DFT results

According to HSE06 ΔSCF on r2SCAN+rVV10 geometries, a Hf atom (in Cl3Hf; bonded to 3 Cl, and to 2 O of the surface) of the adsorbed product of the step O-H* + HfCl4 → O-HfCl3* + HCl on α-cristobalite SiO2(101) with 4.9 single silanols per nm² (coverage 0.61 per nm²) (remark: not checked against measurements; the product may have lower forms; less sure for a transition metal in a compound) has a Hf 4f7/2 XPS peak shift in binding energy, referenced to Hf with 4 bonded Cl neighbours in HfCl4 vapour of -0.99 eV. According to r2SCAN+rVV10, α-PbO2-type TiO2 with 4 Sn for Ti in 8 formula units (one quasi-random cell, stress-free) (remark: this method missed its lab check; these methods wrongly put other TiO2 phases below rutile; the α-PbO2-type cell's phonons weren't tested) has a ΔE vs. rutile of -16.5 meV per formula unit. At the rev-vdW-DF2 level, CHCCHC(C)CHC_ads on ruthenium (10-11) shows a Bader charge on the adsorbate (net) of -1.75 e, a work function shift on adsorption at 1 adsorbate per 0.93 nm² of -0.71 eV and a top harmonic vibrational frequency of the adsorbed species of 3043 cm-1. At the DD-r2SCAN level, a Si self-interstitial next to a Sn substitutional in Si (total spin moment of 0 μB in the +2 charge state and 1 μB in the +1 charge state) (remark: one charge is never the lowest (negative U); such values missed their lab check) shows a classical (Franck-Condon) emission energy for radiative electron capture at charge +2 of 0.32 eV, an E_opt (vertical), electron photoionization to the conduction band from charge +1 of 0.81 eV, a vertical photoluminescence energy for hole capture at charge +1 of 0.33 eV and a vertical optical ionization energy, hole to the valence band, initial charge state +2 of 0.82 eV. According to transition-state theory on HSE06-D3(BJ)//r2SCAN+rVV10, the etch step (*N)2(*NH)Si(NH2) + HF(g) + HF(g) → (*N)2(*NH)SiF + HF(g) + NH3(g) (HF replacing NH2, with a second HF as the proton's relay) on β-Si3N4(0001) surface with 6.0 NH2 and 6.0 NH groups per nm² (A = 1.50 nm² per surface cell) (remark: r2SCAN+rVV10 missed its lab check on barriers; a higher saddle may lie on the way; the saddle covers only a later part of the step) has a log10 of the rate constant (s⁻¹) from an intermediate at 25 °C of -8.3, a log10 of the rate constant (s⁻¹) from an intermediate at 250 °C of 0.7 and a log10 of the rate constant (s⁻¹) from an intermediate at 600 °C of 5.6. At the HISS + transition-state theory with a kT/h prefactor level, regular Hf–O bond near the interface between amorphous In2O3 and amorphous HfO2 on top of it (2.0 Å into the amorphous HfO2 from interface 1, total charge 0, reaction: Hf-O + H2 → Hf-H + H-O) (remark: one path at one site in one model; may include a change elsewhere in the stack; not checked against measurements) shows a log10 of the forward rate constant (s⁻¹) from the ZPE-corrected barrier at 125 °C of 1.7, a log10 of the forward rate constant (s⁻¹) from the ZPE-corrected barrier at 400 °C of 6.5, a log10(k_reverse [s⁻¹]) at 125 °C, incl. ZPE of 6.5 and a log10(k_reverse [s⁻¹]) at 400 °C, incl. ZPE of 9.4. At the r2SCAN meta-GGA level, an In atom (with a share of the trapped electrons; neighbours O at 2.10, 2.14 and 2.19 Å; nearest metal Ga at 2.64 Å; 2.02 Å from the defect) at an O vacancy (charge 0; the missing O was bonded to 1 In and 2 Ga; nearest metals Ga at 2.0 Å, In at 2.0 Å, Ga at 2.7 Å, Ga at 3.2 Å and In at 3.5 Å) in indium gallium oxide (amorphous, 3 In per 1 Ga) (remark: such values missed their lab check, which had only other elements; a learned potential made the glass) shows a ¹¹⁵In nuclear quadrupole coupling constant (C_Q) of -392 MHz and a quadrupolar asymmetry parameter η_Q of 0.21. According to ωB97X-D3(BJ), gaseous GeF4(thf)⁺ (doublet, in loosely held pieces, cation of: tetrafluoro(tetrahydrofuran)germanium) has a Hirshfeld atomic charge of Ge of 0.79 e, a lowest net atomic charge on F from Hirshfeld population analysis of -0.20 e, a max. Hirshfeld charge on one F atom of -0.17 e, a Ge Hirshfeld spin population of 0.00 and a Hirshfeld spin population ρ_spin of each F of 0.00. According to ωB97M-V//ωB97X-D3(BJ), the gas-phase dissociative ionization e⁻ + CoClBr2 → CoClBr⁺ + Br + 2 e⁻ (remark: not checked against measurements) has a thermochemical reaction threshold ΔE(0 K) of 11.61 eV. According to PBEsol (partly with r2SCAN force constants) + T-matrix and Boltzmann transport, As replacing Ga in GaP (1e20 neutral defects per cm³ at 300 K, in the relaxation time approximation) (remark: the same calculation in r2SCAN missed its lab check; from a small supercell, whose images affect the defect strongly; the force constants are rough) has a phonon frequency at 50% thermal conductivity accumulation of 2.1 THz and a phonon mean free path Λ corresponding to a normalized cumulative thermal conductivity of 50% of 120 nm. According to r2SCAN meta-GGA, orthorhombic BaRhIn2 [Cmcm] (r²SCAN meta-GGA geometry, axes labelled b, c, a from longest to shortest) has a Sharvin conductance per unit area through the (001) plane of 0.378 ×10¹⁵ S/m², a Sharvin conductance per unit area through the (100) plane of 0.433 ×10¹⁵ S/m², a Sharvin conductance per unit area through the (010) plane of 0.255 ×10¹⁵ S/m², a Sharvin conductance per unit area through the (110) plane of 0.418 ×10¹⁵ S/m², a Sharvin conductance per unit area through the (101) plane of 0.412 ×10¹⁵ S/m² and a Sharvin conductance per unit area through the (011) plane of 0.363 ×10¹⁵ S/m². At the r2SCAN+rVV10//rev-vdW-DF2 level, cyclo[CH2CH2CH2CHCHCH] adsorbed on Mo/N-terminated β-Mo2N(001) (remark: the same calculation in rev-vdW-DF2 missed its lab check) shows a ΔE_form (ref. CH4(g) and H2(g)) of 4.14 eV. At the r2SCAN meta-GGA level, an In atom (neighbours O at 2.08, 2.15, 2.18 and 2.38 Å; nearest metal Ga at 2.99 Å; 1.13 Å from the defect) with the most spin in its sphere at an O vacancy (charge +1; the missing O was bonded to 2 In and 1 Ga; nearest metals In at 1.1 Å, In at 2.4 Å, Ga at 2.9 Å, Ga at 3.3 Å and Zn at 3.7 Å) in a-InGaZnO4 obtained at a quenching rate of 270 K ps⁻¹ (remark: a learned potential made the glass; the structure isn't a minimum in HSE06; this form is never the stable one in HSE06) shows a s-orbital spin population in the atom's PAW sphere of 0.101 electrons, a p-electron spin moment of the atom within its PAW sphere of 0.055 electrons and a local d spin magnetization in the PAW sphere of 0.007 electrons. At the harmonic transition-state theory on rev-vdW-DF2 level, the elementary step cyclo[CCH2CH2CHCHCHCH2CH]* → cyclo[CCCH2CH2CHCHCHCH2]* + H* on the Al/Ir-terminated IrAl(110) surface (remark: this method missed its lab check on barriers) shows a base-10 logarithm of the forward reaction rate constant in s⁻¹ at 200 °C of 13.0, a base-10 logarithm of the forward reaction rate constant in s⁻¹ at 300 °C of 13.1, a base-10 logarithm of the forward reaction rate constant in s⁻¹ at 400 °C of 13.1 and a log10 of the reverse rate constant in s⁻¹ at 300 °C, per site at unit coverages of 6.3. According to ωB97M(2)//PBE0-D3(BJ), the gas-phase reaction RuF6 + NH3 → RuF5(NH2) + HF (remark: not checked against measurements; the functionals disagree widely; the reactants first form a complex; the barrier from the reactants' complex may be much higher) has a one-step activation enthalpy at 298 K relative to the separated reactants of 8.5 kJ/mol. According to LAK on r2SCAN geometries, an O atom (bonded to 2 In and 1 Ga; 3.94 Å from the defect) at interstitial H (charge +1; as a hydroxyl; nearest metals In at 2.6 Å, Zn at 2.7 Å, In at 2.7 Å, Ga at 2.7 Å and In at 2.8 Å) in In-Ga-Zn oxide (amorphous, 3:1:1 metal atomic ratio) (remark: such values missed their lab check; a learned potential made the glass) has a ¹⁷O quadrupolar coupling constant C_Q of 4.78 MHz. According to CCSD(T)//ωB97X-D3(BJ), the gas-phase dissociative electron attachment e⁻ + InF2 → InF⁻ + F (remark: not checked against measurements) has a thermochemical reaction threshold ΔE(0 K) of 2.30 eV. According to RPBE//r2SCAN+rVV10, the reaction C5H13O2Si* + H2O → C5H14O3Si + H* at a full inhibitor layer of trimethoxy(propyl)silane (bound by Si(nPr)(OMe)3 → SiC5H13O2* + CH2O* + ½ H2; 2.0 per nm²) on bare W(110) (1.48 nm² cell) (remark: r2SCAN+rVV10 missed its lab check on layers' densities and losses; other bonds change too; the reference surface relaxed to a lower form) has an E(adsorbed products) − E(separated reactants) of 0.12 eV, a net reaction energy with reactants and products at infinite separation of -1.91 eV and a ΔE_des (gaseous product) of -2.03 eV. At the r2SCAN+rVV10 level, monoclinic ZrO2 (P21/c) (epitaxially strained to the (001) plane of the polar phase at +1% biaxial strain, in its own lowest-energy orientation) (remark: not checked against measurements) shows an energy difference from the polar Pca2_1 film, E − E_film(Pca2_1) of -33.9 meV per formula unit. According to r2SCAN meta-GGA, Hf on Al's site in α-Al2O3 [R-3c] (in its lowest form at each charge) (remark: the supercell may bias an open shell's anisotropy; not checked against measurements) has a strain derivative of the formation energy in charge state 0 under tensile biaxial strain in the (001) plane of -379 meV/% and a formation energy change per unit tensile strain under [100] uniaxial stress, defect charge 0 of -134 meV/%. At the HSE06 ΔSCF on r2SCAN geometries level, a Zn atom (neighbours O at 1.98, 1.98 and 2.02 Å; H at 1.61 Å; nearest metal Zn at 2.94 Å; 1.61 Å from the defect) at an O vacancy holding one H (charge -1; as H on metal; the missing O was bonded to 1 In, 1 Ga and 2 Zn; nearest metals Zn at 2.1 Å, In at 2.3 Å, Zn at 2.3 Å, Ga at 2.5 Å and Ga at 3.4 Å) in amorphous In-Ga-Zn oxide (In:Ga:Zn = 1:1:2) (remark: not checked against measurements; a learned potential made the glass; metals trap two of the electrons, and in HSE06 such forms are almost never as stable as charge +1; includes a lasting rearrangement of the glass; without the cell's charged background, about 0.2 eV higher per unit of positive charge) shows a Zn 2p core-level binding energy shift relative to the Zn average in the defect-free film of 0.45 eV. At the transition-state theory with Eckart tunneling on PBE0-D3(BJ)//ωB97X-D3(BJ) level, the gas-phase abstraction Ru(CH2CHCHCH2)(PhEt) + H → Ru(cyclo[C(CHCH3)CHCHCHCHCH])(CH2CHCHCH2) + H2 (PhEt: ethylbenzene) (remark: not checked against measurements) shows a log10 of the high-pressure-limit rate constant (cm³ molecule⁻¹ s⁻¹) at 100 °C of -11.8, a log10 of the high-pressure-limit rate constant (cm³ molecule⁻¹ s⁻¹) at 200 °C of -11.6, a log10 of the high-pressure-limit rate constant (cm³ molecule⁻¹ s⁻¹) at 300 °C of -11.4 and a log10 of the high-pressure-limit rate constant (cm³ molecule⁻¹ s⁻¹) at 400 °C of -11.3. At the optB88-vdW//rev-vdW-DF2 level, cyclo[CCH2CH2CH(O)CHCH2CH2CH](ads) + O(ads) → cyclo[CCH(O)CH2CH2CCHCH2CH2](ads) + OH(ads) on Rh(111) (remark: the same calculation in rev-vdW-DF2 missed its lab check) shows an energy barrier measured from the isolated adsorbed reactants of 1.18 eV. At the ωB97X-D3(BJ) level, gaseous RuO2 (name: ruthenium dioxide) shows a vibrational zero-point energy of 0.143 eV. At the r2SCAN+rVV10 level, the reaction SiCl2(g) + Cl* → SiCl3* (insertion in a surface bond) at a surface Si atom on Cl-covered Si(001)-2×1, with one P atom just under the site (2.36 nm² cell) (remark: not checked against measurements) shows an adsorption energy before reaction, E(adsorbed) − E(separated) of -0.31 eV and an E_rxn (product vs. separated reactants) of -1.51 eV. At the r2SCAN+rVV10//rev-vdW-DF2 level, H atom transfer from adsorbed COOH to the Al-terminated Al3Ti(110) surface, leaving CO2* (remark: the same calculation in rev-vdW-DF2 missed its lab check; further bonds break past the saddle) shows an energy barrier for the surface reaction from the adsorbed initial state of 0.70 eV. At the r2SCAN meta-GGA level, an In atom (bonded to 6 O; to 5 O without the defect; 3.88 Å from the defect) at interstitial H (charge -1; as H on metal; nearest metals In at 1.8 Å, In at 2.0 Å, In at 2.8 Å, In at 3.0 Å and In at 3.4 Å) in In-Ga-Zn oxide (amorphous, 3:1:2 metal atomic ratio) (remark: not checked against measurements; a learned potential made the glass; usually not the lowest form at this charge; includes a lasting rearrangement of the glass; without the cell's charged background, about 0.2 eV higher per unit of positive charge; with the core hole its sign may differ) shows an initial-state In 1s core-level binding energy shift relative to the In average in the defect-free film of -0.18 eV and an initial-state In 1s core-level shift (CLS) from the same atom's binding energy in the pristine structure of -0.22 eV. According to transition-state theory on optB88-vdW//r2SCAN+rVV10, the reaction [C2H5O]* + Ru(tmm)(CO)3 → [C2H5O]Ru(tmm)(CO)2* + CO (Ru(tmm)(CO)3 = tricarbonyl(trimethylenemethane)ruthenium) at a full inhibitor layer of ethanol (bound by EtOH → C2H5O* + ½ H2; 4.2 per nm²) on bare Pt(111) (1.67 nm² cell, gas at 10 Pa) (remark: not checked against measurements; an unconfirmed saddle; the reference layer relaxed to a lower form; with estimated vibrations) has an Arrhenius activation energy at 250 °C, relative to the adsorbed state of 1.52 eV, a log10 of the rate constant from the adsorbed state in s⁻¹ at 250 °C of -2.8, a base-10 logarithm of the reverse rate coefficient in s⁻¹ at 250 °C of 9.8 and a log10 of the probability of reaction per gas-surface collision at 250 °C of -15.9. According to HSE06 hybrid DFT, a Si dangling bond (backed by three Si, a model of the Pb1 centre) near the interface of Si(001)/SiO2 interface, model 3 (1.1 Å on the silicon side of interface no. 1) (remark: one site in one model) has a total spin moment in charge state -1 of 0.00 μ_B, a nearest-neighbour distance of the Si atom (Si–Si), q = -1 of 2.336 Å and a partial charge of the silicon atom from intrinsic atomic orbitals, charge state -1 of -0.39 e. According to LC-ωPBE-D3(BJ)/SMD//B3LYP-D4, Si-N bond breaking in silicon nitride (modeled by the cluster Si(OH)3-NH2) by an aqueous etchant of HF plus H3PO4 (associative reaction path, 1 M etchant as a preformed complex, 3 added explicit waters) (remark: this method missed its lab check; the change with temperature is unreliable; ωB97M-V's Si-N barriers are far below those from measured etch rates) has a log10 of the Eyring rate constant per bond (s⁻¹) at 80 °C and 1 M preassociated etchant of 8.3 and a log10 of the Eyring rate constant per bond (s⁻¹) at 160 °C and 1 M preassociated etchant of 9.1. At the B3LYP-D4/C-PCM with no outer waters level, the aqueous species VO2(H3SiO4)(OH)⁻ (tetrahedral, singlet, ligand bound by 1 O, protonated at O ×3; ligand, in any protonation state: silicate) shows an O–H distance for the bond involving the most positive hydrogen atom of 0.969 Å, a ZPE of 174.9 kJ/mol and a coordination number of vanadium of 4. At the optB88-vdW//rev-vdW-DF2 level, detachment of acac from BH2 in BH2OC(CH3)(CHC(CH3)(O))* on Ir(211), with both fragments remaining adsorbed (acac: acetylacetonate) (remark: not checked against measurements; a bond is so stretched that an adsorbate may be little more than its pieces) shows a reaction energy at infinite separation of the adsorbed species of 0.01 eV.